Task: estimate the HSE result for CH<sub>6</sub>GeI<sub>3</sub>N<sub>3</sub> [P2<sub>1</sub>/c, No. 14].
Answer: calculated min. direct gap 3.30 eV, calculated band gap with SOC 3.14 eV and calculated E<sub>g</sub>^dir (with SOC) 3.18 eV

Q: What does r²SCAN shifted to the HSE06 gap give for Ge(PO4)(OH) [P21/c, #14]?
A: The direct-transition absorption onset at α = 1 × 10⁴ cm⁻¹ is 6.51 eV, the calculated absorption onset energy minus bandgap is 0.87 eV, the direct-transition absorption onset at α = 10 × 10⁴ cm⁻¹ is 7.37 eV, the direct optical absorption coefficient α at λ = 589 nm is 0.00 per μm and the ideal solar conversion efficiency of a 0.5 micron thick PV cell without phonon-assisted absorption is 0.0 %.

Q: What does r²SCAN give for PdRh3Te6 [R3]?
A: The unscreened Drude plasma frequency ħω_p is 2.65 eV, the smallest eigenvalue of the unscreened plasma frequency tensor is 2.59 eV, the lowest volume plasmon energy E<sub>p</sub> is 18.44 eV, the solar absorptance at zero transmittance is 45 %, the T<sub>lum</sub> (film thickness 10 nm) is 21 % and the hyperbolic window width is 0.00 eV.

Q: What does r²SCAN give for Ba12Pt2Au5 [C2/m]?
A: The magnetisation μ<sub>0M</sub> is 0.011 T and the spin polarisation P(E<sub>F</sub>) is 1 %.